layered Li2MnO3
functional: mBJ
net magnetic moment μ: 0.00 μB per atom